DFT results

H_i point defect near the interface of a-La2O3 on a-SiO2, 4.2 Å into the amorphous SiO2 from interface 1, bonded to 1 O at charge +1, bonded to 1 Si at charge -1 | DFT-HSE06 (remark: one site in one model; not converged with the cell's size; its depth differs with its charge; this method missed its lab check) | transition level above valence band of amorphous La2O3 (+1/-1) 3.19 eV | transition level below conduction band of amorphous La2O3 (+1/-1) 1.54 eV | transition level above valence band of amorphous SiO2 (+1/-1) 5.20 eV | transition level below conduction band of amorphous SiO2 (+1/-1) 2.28 eV
an O vacancy near the interface of amorphous La2O3 on amorphous HfO2, 4.1 Å into the amorphous HfO2 from interface 2, at a site bonded to 3 Hf | TASK (remark: one site in one model; the same calculation in HSE06 missed its lab check) | transition level above valence band of amorphous La2O3 (+1/0) 2.91 eV | transition level above valence band of amorphous La2O3 (0/-2) 3.82 eV